First-principles data

According to PBEsol on r2SCAN geometries, Fe on Ta's site in Ta in P42/mnm (the lowest of the inequivalent sites) has a local magnetic moment on Fe of 0 μB. At the optB86b-vdW on r2SCAN geometries level, an iron-for-titanium substitution (Fe$_\text{Ti}$) in titanium silicocarbide in P6$_3$/mmc (energetically preferred site among the inequivalent ones) shows a local magnetic moment on Fe of 1.52 μB.